* thermal atomic layer deposition of MoSi₂ from MoI₄, followed by SiHCl₃ and then H₂, on the Si-terminated (112) surface of tetragonal MoSi₂, doses: 10 Pa for 2 s then 100 Pa for 10 s then 100 Pa for 10 s, with 5 s purges: a mean-field microkinetic model on optB88-vdW//rev-vdW-DF2 (worse than guessing on published processes) (remark: this model missed its lab check; growth from the precursor alone may be false; no growth of MoSi2, with solid MoI2 favoured; that may be false, as this functional puts deposition too far uphill; not yet steady) net growth per cycle of molybdenum at a deposition temperature of 100 °C 0.0060 atoms/nm², net growth per cycle of silicon at a deposition temperature of 100 °C -0.0059 atoms/nm², net growth per cycle of molybdenum at a deposition temperature of 200 °C 0.00 atoms/nm², net growth per cycle of silicon at a deposition temperature of 200 °C 0.00 atoms/nm²
* β-Ga2O3 in C2/m, Ag on Ga's site, on the Ga site with 6 O neighbours at a mean 2.00 Å, net spin 1 μB at charge +1 and 2 μB at charge 0: r2SCAN (remark: such energies were too low in their lab check) vertical emission energy for recombination of a conduction band electron with the defect in charge state +1 1.66 eV
* polar orthorhombic (Pca21) Hf0.5Zr0.5O2 with In on 18.8% of the cation sites and compensating vacancies on 4.69% of the O sites, stress-free, one quasi-random Hf13Zr13In6O61 cell: PBEsol (remark: not checked against measurements; the polar phase is strongly distorted; a more distorted form of the stress-free polar phase is lower) ⟨ε∞⟩ 5.23
* polar Pca2₁ Hf₀.₅Zr₀.₅O₂ containing Ga on 6.25% of cation sites together with compensating O-site vacancies on 1.56% of O sites, film orientation (111), biaxial strain 0%, one Hf₁₅Zr₁₅Ga₂O₆₃ SQS, switching path: uniform, via Pbcm, oxygen through the cation planes: HSE06 on r2SCAN+rVV10 geometries theoretical electronic band gap (at the transition state) 4.92 eV
* alpha-alumina, C dopant on an Al site (C_{Al}), charge -1, atom: O with 1 C at 1.50 Å and 3 Al at 1.94 to 2.12 Å, 1.5 Å from the defect: HSE06 ΔSCF on r2SCAN geometries (remark: such values missed their lab check) ΔBE(O 1s) vs. defect-free bulk 0.50 eV
* β-Si3N4(0001) with 6.0 OH and 6.0 NH per nm², carrying the product of Ru(dmbd)(CO)3 → Ru(dmbd)(CO)2* + CO, reaction Ru(dmbd)(CO)2* + H2 → RuH(CO)2(dmbd·H)*, cell footprint 1.50 nm², gas pressure set to 10 Pa: transition-state theory on ωB97M-V//r2SCAN+rVV10 (remark: not checked against measurements; a lower path may exist; the product can fall back, so it assumes a further step that takes 1 s; the saddle may be that of another motion; the slab has a lower form) log10(r_net / s⁻¹) per site at 150 °C, competing reactions neglected -4.5, log10(r_net / s⁻¹) per site at 250 °C, competing reactions neglected -5.4, log10(r_net / s⁻¹) per site at 350 °C, competing reactions neglected -6.2, log10(r_net / s⁻¹) per site at 450 °C, competing reactions neglected -6.8
* B-doped wurtzite AlN with B on 4.17% of cation sites, (0001) film, -2% epitaxial strain, one Al₄₆B₂N₄₈ SQS supercell, single-domain state: PBEsol (remark: not checked against measurements) elastic modulus C11 424 GPa, elastic modulus C12 168 GPa, elastic modulus C13 112 GPa, elastic modulus C33 419 GPa, elastic modulus C44 105 GPa
* bare AlN(10-10), Ga atom (bonded to 3 C, and to N of the surface) of intact adsorbed GaMe3, coverage 1.08 per nm²: PBEsol ΔSCF on r2SCAN+rVV10 geometries (remark: its lab check passed, but had no case like this; partly dissociated, with a bond stretched by over 18%; its calibration, in a metal, may not carry over; at best metastable, as a reacted form is lower) BE(Ga 2p3/2) relative to E_vac of the surface prior to adsorption (single-line experimental calibration) 1121.76 eV
* amorphous oxide with a metal composition of In:Ga:Zn = 2:1:1, O atom (bonded to 1 In, 1 Ga and 1 Zn; 3.03 Å from the defect) at an O vacancy (charge +2; the missing O was bonded to 2 In and 1 Ga; nearest metals In at 2.2 Å, Ga at 2.9 Å, Zn at 3.2 Å, In at 3.4 Å and Ga at 3.8 Å): HSE06 on r2SCAN geometries (remark: such values missed their lab check; a learned potential made the glass) C_Q(¹⁷O) -4.33 MHz
* isolated Na⁰–Ba⁰ atom pair, lowest state found, repulsive part of V(R), classical collision of moving Na with stationary Ba, lab-frame projectile energy: scalar-relativistic r2SCAN (remark: not checked against measurements) nuclear stopping cross-section εn at an incident energy of 117 eV 114 eV Å², nuclear stopping cross-section εn at an incident energy of 350 eV 194 eV Å², nuclear stopping cross-section εn at an incident energy of 1167 eV 324 eV Å², nuclear stopping cross-section εn at an incident energy of 3502 eV 455 eV Å²
* amorphous InGaZnO₄, In atom (bonded to 5 O; to 6 O without the defect; 2.73 Å from the defect) at an O vacancy holding two H (charge +2; as one H on metal and a hydroxyl; the missing O was bonded to 2 In and 1 Zn; nearest metals In at 2.0 Å, In at 2.3 Å, Zn at 2.7 Å, Ga at 3.4 Å and Ga at 3.6 Å): LAK on r2SCAN geometries (remark: such values missed their lab check, which had only other elements; a learned potential made the glass; the structure isn't a minimum in HSE06) C_Q(¹¹⁵In) 117 MHz
* amorphous oxide with a metal composition of In:Ga:Zn = 4:1:1, O atom (bonded to 4 In; 2.81 Å from the defect) at interstitial H (charge -1; as H on metal; nearest metals In at 1.9 Å, In at 2.0 Å, Ga at 2.8 Å, In at 3.0 Å and In at 3.1 Å): LAK on r2SCAN geometries (remark: such values missed their lab check; a learned potential made the glass; usually not the lowest form at this charge) C_Q(¹⁷O) 2.12 MHz
* HCOOH* + F* → HCOO* + HF* on Mo(110): rev-vdW-DF2 (remark: this method missed its lab check; the top lies below the separated reactants or products) barrier height from the separately adsorbed reactants 0.35 eV
* polar orthorhombic (Pca21) HfO2 with Y on 12.5% of the cation sites and Ta on 12.5% of the cation sites, stress-free, one quasi-random Hf24Y4Ta4O64 cell: r2SCAN+rVV10 average QTAIM atomic charge of Y 2.25 e, average QTAIM atomic charge of Hf 2.73 e, average QTAIM atomic charge of Ta 3.03 e, average QTAIM atomic charge of O -1.35 e
* gas-phase oxidative addition Mo(CH2CHCH2)Cp(CO) + HCl → MoH(CH2CHCH2)CpCl(CO): ωB97X-D3(BJ) entropy of activation at 298 K with respect to the free reactants (singlet channel, 1 bar standard state) -142.6 J/(mol K), zero-point vibrational energy contribution to the enthalpy of activation from separated reactants along the singlet path 4.9 kJ/mol
* dipolar dissociation (DD) channel e⁻ + YCl₃(OH₂) → Cl⁻ + [YCl₂(OH₂)]⁺ + e⁻ (gas phase): ωB97M-V//ωB97X-D3(BJ) (remark: not checked against measurements) thermodynamic threshold energy at 0 K 7.69 eV
* gas-phase reaction HCl + Si(OCH3)(OSiH3)3 → CH3OH + SiCl(OSiH3)3, second reactant: a molecular model of a methoxy group; surface modeled: silica: ωB97X-D3(BJ) r(H–O) for the bond formed in the first product 0.96 Å, H-O Mayer BO (bond formed, product 1) 0.98, newly formed Si–Cl bond distance in product 2 2.06 Å, Mayer bond order (MBO) of the newly formed Si–Cl bond in the second product 1.12, Hirshfeld partial charge on Si at the reaction center of the second product 0.57 e
* magnesium aluminate spinel, Cu at an interstitial site (Cuᵢ): DD-RSH-CAM shortest Cu–O bond length, q = +3 1.88 Å, shortest Cu–O bond length, q = +2 1.89 Å, shortest Cu–O bond length, q = +1 1.87 Å, shortest Cu–O bond length, q = -1 1.93 Å
* amorphous In-Zn oxide (In:Zn = 1:1), O atom (bonded to 1 In and 3 Zn; 3.12 Å from the defect) at interstitial H (charge -1; as a hydroxyl; nearest metals Zn at 2.5 Å, Zn at 2.5 Å, Zn at 2.6 Å, In at 2.6 Å and In at 2.6 Å): r2SCAN (remark: not checked against measurements; a learned potential made the glass; metals trap two of the electrons, and in HSE06 such forms are almost never as stable as charge +1; without the cell's charged background, about 0.2 eV higher per unit of positive charge; with the core hole its sign may differ) initial-state O 1s core-level binding energy shift relative to the O average in the defect-free film 0.81 eV, initial-state contribution to the O 1s binding energy shift, referenced to the same atom with no defect present 0.42 eV
* isolated Zr⁰–Cd⁰ atom pair, zero of energy at infinitely separated atoms, lowest electronic state obtained: scalar-relativistic ωB97M-V (remark: not checked against measurements) pair potential V(r) at r = 0.3 Å 11272.8 eV, pair potential V(r) at r = 0.35 Å 7743.3 eV, pair potential V(r) at r = 0.4 Å 5373.0 eV, pair potential V(r) at r = 0.45 Å 3802.0 eV, pair potential V(r) at r = 0.5 Å 2783.4 eV, pair potential V(r) at r = 0.6 Å 1600.1 eV
* isolated Rb⁰–Tc⁰ atom pair, zero of energy at infinitely separated atoms, lowest electronic state obtained: scalar-relativistic r2SCAN (remark: not checked against measurements; r2SCAN's free Tc atom has a configuration that isn't the lowest in CCSD(T)) pair potential V(r) at r = 1 Å 195.2 eV, pair potential V(r) at r = 1.1 Å 124.6 eV, pair potential V(r) at r = 1.2 Å 80.45 eV, pair potential V(r) at r = 1.3 Å 52.72 eV, pair potential V(r) at r = 1.4 Å 34.80 eV, pair potential V(r) at r = 1.5 Å 22.81 eV
* Rh(CH₂CHCH₂)₃* → Rh(CH₂CHCH₂)₂* + CH₂CHCH₂* on Rh(111) precovered with 10.2 O atoms/nm², simulation cell of 1.57 nm² in the surface plane: harmonic transition-state theory on optB88-vdW//rev-vdW-DF2 (remark: the same calculation in rev-vdW-DF2 missed its lab check on clean surfaces' barriers; the path may rise further; only an estimate, as no saddle converged; may be too fast, as any rise to the separated fragments isn't counted) log10(k1/s⁻¹), forward step, T = 200 °C 11.3, log10(k1/s⁻¹), forward step, T = 300 °C 11.5, log10(k1/s⁻¹), forward step, T = 400 °C 11.6
* borophosphosilicate glass with three B and two P to 14 Si (modelled as Si28B6P4O75), reaction B-O + HF → B-F + H-O of one molecule with one B-O bond, at one 1.36 Å bond picked as typical, with the attacked B bonded to 3 O, and the leaving O to 1 B and 1 Si at an angle of 124° to the bond: PBE0-D3(BJ) on r2SCAN+rVV10 geometries (remark: the glass is a bond-switching model) theoretical zone-centre energy gap of the cell prior to the molecule's arrival 7.73 eV, theoretical Γ-point band gap of the supercell in the pre-reaction complex 7.72 eV
* hydroxylated anatase TiO2(001), with 4.7 terminal OH per nm², reaction O-Ti(OiPr)3* + H2O → O-Ti(OH)(OiPr)2* + iPrOH (co-reactant's ligand exchange; following O-H* + Ti(OiPr)4 → O-Ti(OiPr)3* + iPrOH; the grafted Ti is bonded to one O and one OH of the surface), 1.28 nm² cell: ωB97M-V//r2SCAN+rVV10 (remark: not checked against measurements; other bonds change too) E_rxn (separated products vs. separated reactants) 0.38 eV, reaction energy from separated reactants to adsorbed products, before desorption -0.11 eV, energy of desorption of the gaseous product 0.49 eV
* gaseous SiF3(acac), name: (acetylacetonato)trifluorosilane: ωB97M-V//ωB97X-D3(BJ) (remark: not checked against measurements) VIE 10.02 eV, AIE (cation rearranges) 9.39 eV, vertical electron affinity 0.69 eV, EA (adiabatic) 1.17 eV, negative-ion vertical detachment energy 1.56 eV
* gas-phase dissociation SiH2(NMe2) → SiH(NMe2) + H: CCSD(T)//ωB97X-D3(BJ) (remark: not checked against measurements) BDE at 0 K 2.10 eV
* Cl atom elimination upon electron attachment to isolated GaCl₂(OH₂) yielding GaCl(OH₂)⁻ as fragments held weakly together: CCSD(T)//ωB97X-D3(BJ) (remark: not checked against measurements) thermodynamic threshold energy at 0 K 1.94 eV
* isolated Al⁰–Ni⁰ atom pair, energy: CM frame, scattering: classical, potential: repulsive part, state: lowest found: scalar-relativistic CCSD(T) (remark: not checked against measurements; less sure, as one determinant describes the pair poorly) transport cross section at 100 eV 2.80 Å², transport cross section at 300 eV 1.70 Å², transport cross section at 1000 eV 0.825 Å², transport cross section at 3000 eV 0.379 Å²
* reaction Rh(acac)3* → Rh(CH3C(O)CHC(CH2)O)(acac)2* + H* on Si-terminated MnP-type RhSi(011) (axes b < a < c), acac: acetylacetonate: r2SCAN+rVV10//rev-vdW-DF2 (remark: this method puts whole depositions too far uphill) ΔEr (each adsorbed species calculated separately) -2.13 eV
* SiClI on Si-terminated NbSi₂(101̄2): RPBE//rev-vdW-DF2 (remark: the same calculation in rev-vdW-DF2 missed its lab check; some starts fell apart, so it may be short-lived) ΔE_form (ref. HCl(g), SiH₄(g), HI(g), H₂(g)) -1.43 eV
* Co/Si-terminated CoSi(100) with one Si atom 0.6 Å below the surface replaced by B: rev-vdW-DF2 (remark: this method missed its lab check on pure metals; the clean slab may be magnetic) substitution energy E_sub with BH₃ gas minus 3/2 H₂ as the B reservoir and solid Si as the Si reservoir 0.58 eV
* amorphous In-Zn mixed oxide with a molar In-to-Zn ratio of 1:3, Zn atom (bonded to 4 O; to 5 O without the defect; 2.49 Å from the defect) at an O vacancy (charge +2; the missing O was bonded to 2 In and 2 Zn; nearest metals In at 2.2 Å, Zn at 2.5 Å, Zn at 2.5 Å, In at 2.7 Å and In at 3.2 Å): HSE06 on r2SCAN geometries (remark: such values missed their lab check; a learned potential made the glass) ⁶⁷Zn quadrupolar coupling constant C_Q 57.2 MHz